crystal  system  functional  remark  impurity segregation energy with respect to a substitutional lattice site in bulk CuAl2 (negative if bound) [eV]
Cu substituting for Al at the coincidence interface of Al-terminated θ-CuAl2(001) with O-terminated α-quartz SiO2(0001)  antisite defect on an Al site 3.1 Å off the interface plane, 1 antisite per 1.08 nm², 3:5 surface-cell ratio, 15° in-plane rotation, SiO2 under 3.5% and -0.4% strain  r2SCAN  not checked against measurements; an idealized interface, with no sites tried inside the SiO2; the partner has distorted; a lower structure may exist; the antisite atom relaxes over 1 Å off that site  -0.16